Computed values

Compound & Space group & Case & Functional & Remark & ¹⁷O HFC principal value A$_{ii}$ (lowest in magnitude) [MHz] & Intermediate-magnitude principal value of the ¹⁷O hyperfine tensor [MHz] & Oxygen-17 hyperfine interaction tensor eigenvalue farthest from zero [MHz] & Core spin-polarisation contribution to A$_{iso}$(¹⁷O) [MHz] \\
\hline
baddeleyite (O$_2$Zr) & - & silicon–hafnium complex (Si$_{Zr}$–Hf$_{Zr}$), charge -1, spin 1/2, about C1 symmetry, nucleus: O with 1 Si at 1.69 Å and 2 Zr at 2.15 Å, 1.69 Å from the atom with the most spin & hybrid DFT (HSE06) & - & -22.6 & -23.3 & -47.3 & 5.92 \\
alpha-Al$_2$O$_3$ & R-3c, #167 & zirconium–chlorine complex (Zr$_{Al}$–Cl$_{O}$), charge 0, spin 1, about C1 symmetry, nucleus: O with 3 Al at 1.78 to 1.92 Å and 1 Zr at 2.11 Å, 2.11 Å from the atom with the most spin & hybrid DFT (HSE06) & the ground state is unsure & -2.60 & 3.82 & -4.88 & 2.56 \\
monoclinic HfO$_2$ & - & silicon–scandium complex (Si$_{Hf}$–Sc$_{Hf}$), charge 0, spin 1/2, about C1 symmetry, nucleus: O with 1 Si at 1.83 Å and 2 Hf at 2.11 Å, 2.48 Å from the atom with the most spin & hybrid DFT (HSE06) & a lower, rearranged state exists & 0.28 & 0.34 & -9.35 & 2.42 \\
HfO$_4$Zr & Pc, #7 & tungsten–nitrogen complex (W$_{Hf}$–N$_{O}$), polar orthorhombic phase, Hf and Zr in alternate (001) planes, charge -1, spin 1, on the O site with 2 Hf and 2 Zr at a mean 2.19 Å, about C1 symmetry, nucleus: O with 1 W at 2.06 Å, 1 Hf at 2.13 Å and 1 Zr at 2.14 Å, 2.06 Å from the atom with the most spin & hybrid DFT (HSE06) & - & -0.36 & 1.58 & 6.73 & 1.32 \\